Simulation summary

compound	case	method	remark	log10 of the uptake rate on Cu(111) over that on SiOCH (150 °C)	log10 of the uptake rate on Cu(111) over that on SiOCH (250 °C)	log10 of the uptake rate on Cu(111) over that on SiOCH (350 °C)
bare Cu(111) against SiOCH (modelled by methylated amorphous SiO2 with 2.8 Si-CH3 and 1.4 OH per nm²)	initial uptake of triethylaluminium with no inhibitor, precursor gas at 10 Pa	transition-state theory on r2SCAN+rVV10 (no better than guessing on published processes)	this method missed its lab check on sticking probabilities; first steps on ideal surfaces, not a film's selectivity; one patch of a glass that a learned potential made; the slab may have a lower form; this approach missed its lab check on selectivity; uptake on Cu(111) may be too high	0.0	-0.1	-0.3